| Formula | Case | Functional | Smallest Pd-Pd separation within the cluster [Å] | Shortest distance to a surface N atom [Å] | net Bader charge of the cluster [e] | Cluster net spin magnetic moment from Hirshfeld analysis [μB] | Adhesion energy relative to the free cluster frozen in its supported geometry (positive = bound) [eV] |
|---|---|---|---|---|---|---|---|
| a 4-atom Pd cluster on bare TiN(100) | lowest flat-lying form | r²SCAN+rVV10 | 2.68 | 2.11 | -1.05 | 0.0 | 7.53 |